We ran HSE06 hybrid DFT on Br substituting for Cl in a sheet of CdClI (1 in 12) and found that its a-axis lattice constant is 4.145 Å, its unit-cell parameter b is 6.992 Å, its distance between the outermost atomic planes is 3.585 Å, its ⟨d⟩ from the doped site to its 3 NNs is 2.808 Å and its per-atom area change ΔA/A_0 is 0.328 %.

When a (1 0 0) slab of W₂RuPt [I4/mmm] (slab thickness = 3.9 Å) is calculated with HSE06 hybrid DFT, the calculated energy band gap is 0.0 eV.

We ran mBEEF on HfCr₃C₂N₂ [P1̄] and found that its density of states within about 0.4 eV of the Fermi energy is 0.485 states/eV per atom.

We ran optB88-vdW on a neutral iridium-on-germanium antisite (site 3 of 3) in La₂Ir₃RhGe₄ [P4̄m2] (simulation box of 30 atoms) and found that its density of states within about 0.4 eV of the Fermi energy is 0.559 states/eV per atom.

We ran r²SCAN+rVV10 on MgTaNi₂ [P4/mmm] and found that its density of states within about 0.2 eV of the Fermi energy is 0.511 states/eV per atom and its mean carrier speed at the Fermi energy is 4.255 10⁵ m/s.

When the (001) surface of BaCdS2 [Pnma] (20.7 Å film) is calculated with DFT (PBEsol), the E_surf is 0.5 J m⁻².

We ran r2SCAN meta-GGA on IrWO₅ [Amm2] and found that its density of states within about 0.4 eV of the Fermi energy is 0.247 states/eV per atom.

We ran r2SCAN meta-GGA on a (1 0 0) slab of CaNiCN [P4/nmm] (slab thickness = 5.1 Å) and found that its average nearest-neighbor distance is 1.758 Å, its geometric slab thickness excluding atomic radii is 3.495 Å and its separation of the closest pair of atoms is 1.256 Å.